Computed values

At the ωB97X-D3(BJ) level, the transition state of the gas-phase ligand exchange Rh(acac)(cod) + AlCl3 → Rh(cod)Cl + Al(acac)Cl2 (singlet path, step 2 of 2; acac: acetylacetonate, cod: 1,5-cyclooctadiene) shows a Rh–O distance (bond broken in the reaction) of 2.29 angstrom, a Mayer bond order of the reaction's scissile Rh–O bond of 0.09, an Al–Cl distance (bond broken in the reaction) of 2.41 angstrom, a Mayer bond order of the reaction's scissile Al–Cl bond of 0.52, a separation of the rhodium and chlorine atoms between which the reaction forms a bond of 2.38 angstrom and a Mayer bond order of the new Rh–Cl bond made by the reaction of 0.60.